DFT results

Q: What does r²SCAN+rVV10 give for PH<sub>3</sub> on clean Ru(0001) (molecular adsorption, coverage 0.99 nm⁻²) (remark: at best metastable, as a reacted form is lower in r2SCAN+rVV10)?
A: The shortest bond from adsorbate P to surface Ru is 2.28 Å and the largest change in P-H bond length on adsorption is -0.004 Å.